Computed values

compound	symmetry	system	functional	remark	result	expt.
Ca2AuZn3	R-3m	-	r2SCAN+SOC	-	density of states N(E) averaged over approximately EF ± 0.2 eV 0.475 states/eV per atom	-
LaGaGe	P6/mmm	-	MS2	-	mean atomic volume 23.0 Å³/atom	-
Pt5In	P-62m	+1.6% biaxial strain in the (0001) plane	DFT-r2SCAN	-	density of states N(E) averaged over approximately EF ± 0.2 eV 1.001 states/eV per atom; E_strain 5.734 meV atom⁻¹; average in-plane stress (tensile positive) 3.532 GPa	-
KMnSe2	I-4m2	on the lattice of KMnTe2	PBEsol+SOC	-	density of states N(E) averaged over approximately EF ± 0.2 eV 0.499 states/eV per atom; maximum atom-resolved spin moment 3.731 μB; largest absolute orbital contribution to an atom's magnetic moment 0.048 μB	-
Ba3CaTe4	Cmmm	-2% biaxial strain in the (001) plane	GLLB-SC	-	theoretical band gap 2.96 eV	-
BaGe2	R-3m	-	DFT-r2SCAN	-	theoretical band gap 0.00 eV	BaGe2 (orthorhombic, Pnma): band gap = 1.0 eV
Ca2CdSe3	Immm	-	vdW-DF3-opt2	doubtful: the gap is so narrow that the bands may be inverted	average electron effective mass 0.22 m₀	-
Li3H3N2	Pm	-	r2SCAN+D4	-	frequency of the lowest Γ-point optical mode (negative values denote imaginary frequencies) -189.6 cm⁻¹; average electronic part of the relative permittivity 3.087; directionally averaged long-wavelength refractive index 1.757	-
Li2LaYSe4	P2/m	-	DFT-PBEsol	-	low-frequency dielectric constant 20.3	-
Nb5Ag	Cmmm	-	r2SCAN+D3(BJ)	-	mean atomic volume 17.5 Å³/atom	-
NaNiO2	P21/c	-	LDA+U+SOC	-	magnetic moment per atom 0.25 Bohr magnetons per atom	-
MoCu2Al	P63/mmc	-	HISS	-	magnetic moment per atom 0.46 Bohr magnetons per atom	-
Pt2CuIn	I4/mmm	-	DFT-PBEsol	-	(ρλ)_avg over directions 10.41 10⁻¹⁶ Ω m²; product of resistivity and electron mean free path in the ab plane 12.52 10⁻¹⁶ Ω m²; c-axis resistivity–mean free path product 7.790 10⁻¹⁶ Ω m²; polycrystalline Poisson's ratio ν (Hill average) 0.357; polycrystalline longitudinal elastic wave velocity vl 4.255 km s⁻¹; vt (polycrystal) 2.003 km s⁻¹	-
La2Hf2O5Se2	I4/mmm	-	MACE-MPA-0 (machine-learned potential)	without LO-TO splitting	highest optical phonon frequency at Γ 831 cm⁻¹	-
ZnGeO3	Amm2	+2% uniaxial strain along [010]	mTASK	-	theoretical minimum direct band gap 3.151 eV	-
Li2AlGaS3Se	P1	-	DSH	-	theoretical band gap 5.13 eV	-
chalcopyrite MgSiN2	I-42d	+4.5% uniaxial strain along [110], other dimensions held	PET-OMat-S (machine-learned potential)	-	E_strain 19.89 meV atom⁻¹; tension-positive uniaxial stress 12.61 GPa	-
Ag3WO3F3	R3	-	DFT-HSE06	-	formation energy from the elements -1.54 eV/atom	-
Rb2NaTa3O9	P-3m1	-	HISS+SOC	-	mean atomic volume 12.6 Å³/atom	-
Cu3AsSe4	P-43m	-	DFT-PBEsol	-	compression modulus 73 GPa	-
Pd3AgAu2O6	P2/m	-	MACE-MPA-0 (machine-learned potential)	-	compression modulus 117 GPa	-
NiAu	P4/nmm	at 2 GPa	DFT-PBEsol	without LO-TO splitting	highest optical phonon frequency at Γ 245 cm⁻¹	-
K3Sr3P2Sb	P-62m	-	DFT-r2SCAN	-	formation energy from the elements -0.73 eV/atom	-
LaCoSi	P4/nmm	-	DFT-r2SCAN	-	magnetic moment per atom 0.13 Bohr magnetons per atom	-